Simulation summary

Calculations on boron arsenide (BAs) (space group No. 216) ([100] compression with full transverse and shear relaxation) with r2SCAN meta-GGA (remark: not checked against measurements) yield a theoretical compressive strength at the first true-stress peak of 35.0 GPa, an engineering compression strain ε<sub>peak</sub> corresponding to the peak stress of 24 % and a σ<sub>ideal</sub>/E of 0.133.

With HSEsol, we obtain for a complex of a substitutional magnesium impurity at the aluminum site and a substitutional silicon impurity at the aluminum site in α-alumina (space group No. 167) (charge-state-specific ground-state geometry) (remark: the supercell may bias an open shell's anisotropy; not checked against measurements) a minimum principal component of the elastic dipole tensor, charge state +1, Fermi level at the valence band maximum (positive for expansion) of 0.7 eV, a middle eigenvalue of the elastic dipole tensor, charge state +1, E<sub>F</sub> at the valence band maximum (positive for lattice expansion) of 2.4 eV and a largest eigenvalue of the defect force-dipole tensor at charge +1, with the Fermi level at the valence band edge (positive when the defect expands the lattice) of 8.6 eV.

Calculations on the reaction O-GeCl3* + NH3 → O-GeCl2(NH2)* + HCl (co-reactant's ligand exchange; following O-H* + GeCl4 → O-GeCl3* + HCl; the grafted Ge is bonded to one O of the surface) on hydroxylated α-cristobalite SiO<sub>2</sub>(101) (single silanols, 4.9 OH/nm²) (simulation cell of area 1.63 nm²) with r²SCAN+rVV10 yield an E<sub>HOMO</sub> (slab, vs. vacuum, before reaction) of -8.19 eV, a slab LUMO energy relative to vacuum before the reaction step of -3.06 eV and a change in the slab's outward dipole per supercell on going from the initial surface to the saddle point of -0.07 e Å.

Calculations on the etch step *WO2F + *F → WO2F2(g) (the W is an adatom, and takes F from the terrace) on W(110) with a terrace F coverage of 0.9 nm⁻² (cell area 1.13 nm²) with r²SCAN+rVV10 (remark: not checked against measurements; a higher saddle may lie on the way; the saddle may be that of another motion) yield an activation energy of 0.24 eV, an activation energy of the reverse reaction, measured from the adsorbed products of 0.26 eV and an overall barrier including desorption (largest rise from any state to a later one) of 4.39 eV.